DFT results

1. free-standing HfO2 slab (parent phase: polar orthorhombic Pca21, orientation: (010), cation layers: 6), polar axis c, with 2 H2O taken up on each face per 26 Å² cell: one-shot HSE06 on r2SCAN+rVV10 orbitals and geometries (remark: not checked against measurements) excess energy over the bulk monoclinic (P21/c) polymorph and free H2O molecules at 0 K 53.7 meV per cation, bulk energy of the parent phase with respect to monoclinic P21/c bulk 71.9 meV per cation